Q: What does DFT-HSE06 give for the (11$\bar{2}$0) surface plane of C1 Sb1 Ti2 (space group R$\bar{3}$m) (6.4-Å-thick slab) (remark: doubtful: it includes the strain energy of another functional's geometry)?
A: The surface energy is 1.71 J/m².

Q: What does DFT-HSE06 give for the (010) surface plane of Ba2 Ge1 O2 S2 (space group P2$_{1}$/m) (9.2-Å-thick slab)?
A: The mean distance to the nearest neighbour is 2.123 Å, the distance between the film's outermost nuclei is 8.223 Å and the shortest distance between two atoms is 1.754 Å.

Task: estimate the DFT-HSE06 result for phosphorus-site tin (site 1 of 5) in Al1 As1 Ga5 P5 (space group P3m1) (sublattice concentration 1/15).
Answer: calculated widest gap near the Fermi level 1.222 eV and calculated gap between filled and empty levels 0.000 eV

Task: estimate the optB88-vdW result for Y3Au4Ga2 (space group C2/m) (remark: doubtful: it includes the strain energy of another functional's geometry).
Answer: energy of formation -0.88 eV per atom

Q: What does DFT-HSE06 give for SnPb3HgSe5 (space group Cm) (remark: doubtful: the cells may differ in a second way, such as a distortion that only some of them made, so their differences needn't come from the stated change)?
A: The calculated band gap is 0.61 eV.

Q: What does DFT-r2SCAN give for the (010) surface plane of Ag2 Se2 Sn1 Te1 (space group Cmc2$_{1}$) (11.3-Å-thick slab)?
A: The ionization potential is 5.46 eV.

Task: estimate the DFT-PBEsol result for neutral interstitial oxygen in Ag1 H1 S1 (space group C2/m) (supercell size: 24 atoms).
Answer: calculated widest gap near the Fermi level 0.589 eV and calculated gap between filled and empty levels 0.589 eV

Q: What does DFT-PBEsol give for the (11$\bar{2}$0) surface plane of Cd2 Hg1 S1 Se2 (space group P3m1) (10.6-Å-thick slab)?
A: The calculated band gap is 0.94 eV.

Q: What does DFT-HSE06 give for Sn6CGe5 (space group P1)?
A: The density of states within about 0.4 eV of the Fermi level is 0.120 states/eV per atom.

Task: estimate the DFT-r2SCAN result for the (001) surface plane of In1 Sn1 Zr1 (space group Cmcm) (8.3-Å-thick slab).
Answer: surface energy 1.19 J/m²

Q: What does DFT-r2SCAN give for a neutral Pt-on-Bi antisite (site 2 of 2) in PtPd12Bi3 (space group P4/mmm) (32-atom cell, from the pure elements)?
A: The defect formation energy is 1.03 eV.

Q: What does PBEsol+D3(BJ) give for the (001) surface plane of Ca1 P1 Zn1 (space group C2/m) (12.5-Å-thick slab)?
A: The electron affinity is 2.20 eV.